DFT results

| Formula | Space group | Case | Functional | Result |
|---|---|---|---|---|
| Ba2Pt3ZnSi4 | C222, #21 | lanthanum on the barium site, substituted fraction x = 1/6 | BEEF-vdW | electronic density of states near the Fermi level (within about 0.4 eV) 0.455 states/eV per atom |
| Mn5Si3-type Zr5Si3 | P6_3/mcm, #193 | - | HISS | electronic density of states near the Fermi level (within about 0.4 eV) 0.355 states/eV per atom |
| Ni3AuSb8 | R-3 | neutral Sb-on-Ni antisite, 48-atom cell | r2SCAN+rVV10 | electronic density of states near the Fermi level (within about 0.4 eV) 0.373 states/eV per atom |
| MgRh2NiN | P4/mmm | neutral Mg vacancy, 30-atom cell | r2SCAN | electronic density of states near the Fermi level (within about 0.4 eV) 0.723 states/eV per atom |
| Hf4ZrRh | P4/mmm, #123 | - | HSE06 | electronic density of states near the Fermi level (within about 0.4 eV) 0.777 states/eV per atom |
| ScMoCr4 | F-43m, #216 | - | rMS-RPBEl | electronic density of states near the Fermi level (within about 0.4 eV) 0.711 states/eV per atom |
| Pt2Ag3 | P2/m, #10 | - | HSE06 | electronic density of states near the Fermi level (within about 0.4 eV) 0.340 states/eV per atom |
| Zr4TiC5 | R-3m | neutral Ti-on-Zr antisite (site 1 of 2), 30-atom cell | HSE03+SOC | electronic density of states near the Fermi level (within about 0.4 eV) 0.121 states/eV per atom |
| Nb2B3 | Cmcm, #63 | zirconium on the niobium site (7-fold site), Zr doping level: 25% | r2SCAN | electronic density of states near the Fermi level (within about 0.4 eV) 0.257 states/eV per atom |
| MgZrIrCo | F-43m | Ni substituting for Co, 1 in 8 | HSEsol | electronic density of states near the Fermi level (within about 0.4 eV) 0.350 states/eV per atom; electron spin polarization in an energy window around EF -1.14 %; maximum site-projected spin moment 1.556 μ_B |
| ordered Ta2.5Nb0.5In | I4/mmm, #139 | - | LDA | electronic density of states near the Fermi level (within about 0.4 eV) 0.600 states/eV per atom |
| CoPt2 | I4_1/amd, #141 | - | PBEsol | electronic density of states near the Fermi level (within about 0.4 eV) 1.145 states/eV per atom; electron spin polarization in an energy window around EF -43.20 %; maximum site-projected spin moment 1.936 μ_B |
| LaRhGe2 | Cmcm, #63 | neutral rhodium monovacancy, 32-atom simulation cell | r2SCAN | electronic density of states near the Fermi level (within about 0.4 eV) 0.500 states/eV per atom |
| ordered Ir4Mg2.5Cd0.5Si | Amm2, #38 | - | r2SCAN+SOC | electronic density of states near the Fermi level (within about 0.4 eV) 0.399 states/eV per atom |
| Cu (copper) | - | - | PBEsol | electronic density of states near the Fermi level (within about 0.4 eV) 0.297 states/eV per atom |
| Hf4FePt | P4/mcc | neutral Pt vacancy, 24-atom cell | vdW-DF2 | electronic density of states near the Fermi level (within about 0.4 eV) 1.150 states/eV per atom |